DFT results

Q: What does PBEsol give for WTi2C3 [Amm2]?
A: The cell volume per atom is 10.4 Å^3/atom.

Q: What does r2SCAN give for orthorhombic MoO₈Ta₂ [Cmm2, No. 35]?
A: The cell volume per atom is 13.8 Å^3/atom.

Q: What does r2SCAN+rVV10 give for monoclinic ordered Ge₀.₆₂₅Si₀.₃₇₅ [Pm, No. 6] (+1.2% biaxial strain in the (001) plane)?
A: The cell volume per atom is 21.9 Å^3/atom.

Q: What does PBEsol give for Hf6Nb2MoIn3 [Cmmm]?
A: The cell volume per atom is 20.0 Å^3/atom.

Q: What does LDA give for tetragonal MoTa₂W₂ [I4mm, No. 107]?
A: The cell volume per atom is 16.0 Å^3/atom.

Q: What does r2SCAN+SOC give for tetragonal AgPt₂Sc [I4/mmm, No. 139]?
A: The cell volume per atom is 16.4 Å^3/atom.

Task: estimate the r2SCAN result for rhombohedral Nb₄Ti [R-3m, No. 166].
Answer: cell volume per atom 17.8 Å^3/atom

Task: estimate the MACE-MPA-0 (machine-learned potential) result for tetragonal MnNbRu₂ [P4/mmm, No. 123].
Answer: cell volume per atom 14.9 Å^3/atom